We ran PBE+D3(BJ) on AlBNP (P-6m2, no. 187) and found that its VRH shear modulus G is 51.01 GPa, its isotropic Young's modulus in the Voigt–Reuss–Hill (VRH) scheme is 128.1 GPa, its C11 is 440.6 GPa, its C12 is 161.0 GPa and its C13 is 5.23 GPa.